BiMgO3 [No. 148], +1% equibiaxial strain in (10-10) by r2SCAN+D4 -> volume 13.5 Å³ per atom
CsLaHgBr6 [P312], at 1 GPa by DFT (PBEsol) -> volume 37.6 Å³ per atom
B4P3Sb [No. 156], ε_[1-100] = -0.5%, uniaxial by HSE12s -> volume 13.0 Å³ per atom
Br4Ca2I2KNa [No. 38] by SevenNet-0 (machine-learned potential) -> volume 35.2 Å³ per atom
Pt2NiCuAl2 [R3m] by r2SCAN+rVV10 -> volume 15.9 Å³ per atom
K2Se4TlV [No. 121] by DFT (PBEsol) -> volume 29.2 Å³ per atom
KTaN2 [I-42d] by LAK -> volume 18.7 Å³ per atom
ClK2O6Y [No. 225] by r2SCAN+D3(BJ)-ATM -> volume 11.9 Å³ per atom